First-principles data

compound; space group; method; result
VFe4; I4/m; r²SCAN; mean interband ε″ (800–2500 nm) 37
Ag2HgSnTe2S2; Fmm2; r2SCAN+rVV10; crystal density 6.21 g/cm^3